{"compound": "Hf₄CN₃", "space_group": "#12", "method": "r²SCAN", "lattice constant a [Å]": 5.583, "lattice constant b [Å]": 3.223, "lattice constant c [Å]": 21.11}
{"compound": "Ga₃PAsSb", "space_group": "#6", "system": "cadmium atom occupying a gallium lattice site (Cd_Ga) (site 6 of 6), site fraction 1/12", "method": "r²SCAN", "lattice constant a [Å]": 5.819, "lattice constant b [Å]": 4.027, "lattice constant c [Å]": 12.32, "mean distance from the doped site to its 4 nearest neighbours [Å]": 2.604, "change in volume per atom [%]": 1.417}
{"compound": "MgGeP₂ (magnesium germanium phosphide)", "space_group": "#122", "method": "r²SCAN", "lattice constant a [Å]": 5.765, "lattice constant c [Å]": 10.62}
{"compound": "Ba₂MgPd₄In₃", "space_group": "#21", "method": "r²SCAN", "lattice constant a [Å]": 6.744, "lattice constant b [Å]": 6.777, "lattice constant c [Å]": 10.74}
{"compound": "Y₂Pt₅Si₂", "space_group": "#123", "system": "titanium atom occupying an yttrium lattice site (Ti_Y) (12-fold site), site fraction 1/8", "method": "r²SCAN", "lattice constant a [Å]": 4.121, "lattice constant c [Å]": 8.942, "mean distance from the doped site to its 12 nearest neighbours [Å]": 2.841, "change in volume per atom [%]": -1.552}
{"compound": "Sr₂TeI₂", "space_group": "#164", "system": "selenium atom occupying a tellurium lattice site (Se_Te), site fraction 1/7", "method": "r2SCAN+D3(BJ)", "lattice constant a [Å]": 4.713, "lattice constant c [Å]": 10.83, "mean distance from the doped site to its 6 nearest neighbours [Å]": 3.217, "change in volume per atom [%]": -1.195}
{"compound": "Y8SiAs4S3", "space_group": "R-3m", "system": "Ge substituting for As (site 1 of 2), 1 in 8", "method": "r²SCAN", "lattice constant a [Å]": 8.115, "lattice constant c [Å]": 19.82, "mean distance from the doped site to its 6 nearest neighbours [Å]": 2.869, "change in volume per atom [%]": 0.222}
{"compound": "BeTe", "space_group": "F-43m", "system": "Ge substituting for Te, 1 in 27", "method": "r²SCAN", "lattice constant a [Å]": 5.645, "mean distance from the doped site to its 4 nearest neighbours [Å]": 2.365, "change in volume per atom [%]": -0.712}
{"compound": "Ti₅Pd₂NiSi₈", "space_group": "#6", "system": "tantalum atom occupying a titanium lattice site (Ta_Ti) (site 3 of 5), doped with 20% tantalum", "method": "r²SCAN", "lattice constant a [Å]": 6.367, "lattice constant b [Å]": 3.707, "lattice constant c [Å]": 9.806, "mean distance from the doped site to its 7 nearest neighbours [Å]": 2.624, "change in volume per atom [%]": 0.605}
{"compound": "ordered LiTaSe₁.₅S₀.₅", "space_group": "#156", "system": "arsenic atom occupying a selenium lattice site (As_Se) (site 3 of 3), site fraction 1/12", "method": "r²SCAN", "lattice constant a [Å]": 3.472, "lattice constant c [Å]": 13.40, "mean distance from the doped site to its 6 nearest neighbours [Å]": 2.594, "change in volume per atom [%]": 0.426}
{"compound": "Ga5Al3P5As3", "space_group": "P1", "method": "r²SCAN", "lattice constant a [Å]": 3.918, "lattice constant b [Å]": 6.771, "lattice constant c [Å]": 13.24}
{"compound": "CaCu₃Ir₄O₁₂", "space_group": "#204", "system": "gold atom occupying a copper lattice site (Au_Cu), site fraction 1/6", "method": "r²SCAN", "lattice constant a [Å]": 7.482, "mean distance from the doped site to its 4 nearest neighbours [Å]": 1.989, "change in volume per atom [%]": 1.499}
{"compound": "Ti3VAl2C2", "space_group": "P-3m1", "system": "B substituting for C (site 2 of 3), 8.33% B", "method": "r²SCAN", "lattice constant a [Å]": 3.016, "lattice constant c [Å]": 27.14, "mean distance from the doped site to its 6 nearest neighbours [Å]": 2.119, "change in volume per atom [%]": 0.596}
{"compound": "fct iron platinum", "system": "cadmium atom occupying a platinum lattice site (Cd_Pt), site fraction 1/16", "method": "r²SCAN", "lattice constant a [Å]": 2.737, "lattice constant c [Å]": 3.748, "mean distance from the doped site to its 12 nearest neighbours [Å]": 2.757, "change in volume per atom [%]": 0.929}
{"compound": "Nb16MoRh15", "space_group": "I4/mmm", "method": "GGA-PBEsol", "lattice constant a [Å]": 8.087, "lattice constant c [Å]": 15.12}
{"compound": "monoclinic lanthanum oxyorthosilicate", "system": "barium atom occupying a lanthanum lattice site (Ba_La) (7-fold site), site fraction 1/8", "method": "HSE", "lattice constant a [Å]": 9.334, "lattice constant b [Å]": 7.874, "lattice constant c [Å]": 6.991, "mean distance from the doped site to its 7 nearest neighbours [Å]": 2.689, "change in volume per atom [%]": 2.632}